First-principles data

Task: estimate the vdW-DF-C09 result for the (110) surface of TaNiAl2 (space group P4/mmm) (10.0 Å film).
Answer: work function 4.3 eV

Task: estimate the DFT (PBEsol) result for A15 Ta3Si.
Answer: Poisson's ratio (Hill average) 0.317, longitudinal speed of sound in a polycrystal 4.754 km/s, transverse speed of sound in a polycrystal 2.458 km/s and elastic Debye temperature 323.1 K

Task: estimate the DFT (PBEsol) result for a neutral tin vacancy defect (Vac_Sn) (13-fold site) in orthorhombic Sn5Ag (space group Fmmm, no. 69) (calculated in a cell of 24 atoms).
Answer: density of states within about 0.4 eV of the Fermi level 0.462 states/eV per atom

Task: estimate the DFT (r2SCAN) result for a neutral boron vacancy defect (Vac_B) (site 1 of 2) in monoclinic In2B2PAs3 (space group Cm, no. 8) (calculated in a cell of 32 atoms).
Answer: mean outward shift of the defect site's first shell of neighbours -0.235 Å and largest shift of a host atom 1.742 Å

Task: estimate the PET-OMat-S (machine-learned potential) result for the (100) surface of K2NaScF6 (space group I4/m) (8.9 Å film).
Answer: surface energy 0.5 J/m2

Task: estimate the PET-MAD-S 1.6 (machine-learned potential) result for a tin substitutional on gallium (Sn_Ga) (4-fold site) in rhombohedral Ga5Ba6N (space group R-3c, no. 167) (1 in every 10 substituted).
Answer: substitution energy -0.2 eV

Q: What does r²SCAN+rVV10 give for a neutral titanium vacancy defect (Vac_Ti) (site 1 of 4) in monoclinic Al3Ti8 (space group C2/m, no. 12) (33-atom supercell, Al-rich conditions)?
A: The formation energy is 2.0 eV.

Q: What does SOGGA give for Y substituting for Ta in Ba2LaTaO6 (space group R-3) (1 in 4)?
A: The net spin moment of the cell is 1.998 μB and the largest spin moment on one atom is 0.202 μB.

Task: estimate the MS-PBEl result for orthorhombic Pd4Cu2TiY (space group Pmm2, no. 25) (remark: doubtful: it includes the strain energy of another functional's geometry).
Answer: formation energy -0.6 eV/atom

Q: What does DFT (r2SCAN) give for monoclinic CoIr2Ge4 (space group C2/m, no. 12)?
A: The lattice constant a is 11.83 Å, the lattice constant b is 3.475 Å, the lattice constant c is 6.164 Å, the density is 10.68 g/cm³, the mean distance to the nearest neighbour is 2.369 Å and the β of the conventional cell is 115.7 °.

Task: estimate the DFT (PBEsol) result for tetragonal IrMnCaGe2 (space group I-4m2, no. 119).
Answer: formation energy -0.5 eV/atom

Task: estimate the DFT-LDA result for the (10-11) surface of ilmenite-type ZnGeO3 (space group R-3) (16.5 Å film).
Answer: ionization energy 7.1 eV